{"formula": "1L-NbOBr2 in the NbOI2-type phase", "case": "with -4% biaxial strain applied, after relaxing an initially polar structure", "xc": "r2SCAN meta-GGA", "remark": "not checked against measurements; it has no polar well", "lattice constant along the metal-oxygen chain axis [Å]": 3.730, "lattice constant along the halogen-bridged axis [Å]": 6.752, "height difference h between the uppermost and lowermost atomic planes [Å]": 4.25, "metal dimerization (long minus short metal-metal distance across the halogen bridges) [Å]": 0.888, "2D stress along the metal-oxygen chain axis (positive if tensile) [N/m]": -7.08, "2D stress along the halogen-bridged axis (positive if tensile) [N/m]": -3.25}
{"formula": "an NbOI2-type monolayer of NbOCl2", "case": "relaxed from a polar start", "xc": "DFT (PBEsol)", "remark": "not checked against measurements", "lattice constant along the metal-oxygen chain axis [Å]": 3.868, "lattice constant along the halogen-bridged axis [Å]": 6.650, "height difference h between the uppermost and lowermost atomic planes [Å]": 3.86, "metal dimerization (long minus short metal-metal distance across the halogen bridges) [Å]": 0.796, "in-plane polarization P_2D [pC/m]": 146, "metal-ion effective charge averaged over its polar off-centering [e]": 10.1}